bare Mo(110) surface, surface Mo atom (bonded to 10 Mo, and to F and W of the adsorbate; level with the adsorbate-free surface's top heavy atom; one of 2 alike) beside the adsorbed product of the step WF6 → WF5* + F*, 0.89 nm⁻² coverage by r2SCAN ΔSCF on r2SCAN+rVV10 geometries (remark: its lab check passed, but had no case like this; the product may have lower forms) -> Mo 3d5/2 BE (vs. EF, one-point calibration to experiment) 227.84 eV, Mo 3d5/2 BE shift from the substrate signal -0.05 eV, initial-state component of the Mo 3d5/2 binding energy shift with respect to the substrate line 0.01 eV, screening component of the substrate-referenced molybdenum 3d5/2 binding-energy shift -0.06 eV